Calculated properties

| Compound | System | Method | Remark | Result |
|---|---|---|---|---|
| aluminum nitride | Ga(Al)–v(N) pair, net magnetization 0 μB (q = -1), 1 μB (q = -2), metastable geometry for q = -1 | HISS | a lower electronic state was found; the carrier changes its orbital on the way; from an extrapolated curve; such barriers missed their lab check, and real ones can be far lower | classical barrier for electron capture at charge state -1 (configuration-coordinate diagram) 0.01 eV |
| gallium nitride | P(N)–v(N) pair, M_tot = 0 μ_B at q = +3, M_tot = 1 μ_B at q = +2 | DD-r2SCAN | one charge is never the lowest (negative U); from an extrapolated curve; such barriers missed their lab check, and real ones can be far lower | classical barrier for electron capture at charge state +3 (configuration-coordinate diagram) 1.34 eV |